First-principles data

[r2SCAN+rVV10] Y4CuTe3 in Cmmm: g(EF) = 0.71 per eV per atom
[r2SCAN meta-GGA] Ce2 H1 N2 in P-3m1: formation energy per atom = -1.4 eV/atom
[r2SCAN+rVV10] Au2 Ba6 I3 Tl1 in C2/m: mean atoms-in-molecules (AIM) basin volume for Ba = 31.9 Å³, mean atoms-in-molecules (AIM) basin volume for Au = 47.0 Å³, mean atoms-in-molecules (AIM) basin volume for Tl = 56.3 Å³, mean atoms-in-molecules (AIM) basin volume for I = 54.2 Å³
[HSE06 hybrid DFT] Nb6 O16 Sr1 in Amm2: computed lowest direct bandgap = 3.79 eV, computed energy gap including spin-orbit interaction = 3.13 eV